1. a-InGaZnO4 (cooling rate 3 K/ps), O atom (bonded to 1 In, 1 Ga and 1 Zn at 1.83 to 2.08 Å), defect-free, quenched sample 7: HSE06 on r2SCAN geometries (remark: such values missed their lab check; a learned potential made the glass) ¹⁷O C_Q 6.01 MHz
2. am-SiO2 with a surface OH concentration of 4.1 per nm², Ti atom (bonded to 4 I, and to 2 O of the surface) of intact adsorbed TiI4, coverage 0.69 per nm²: PBEsol ΔSCF on r2SCAN+rVV10 geometries (remark: not checked against measurements; one small patch, and a learned potential made the glass; the surface is metastable, as it has a lower form; less sure for a transition metal in a compound) core-level Ti 2p3/2 binding-energy shift (relative to Ti bonded to 4 I in gaseous titanium tetraiodide) -0.76 eV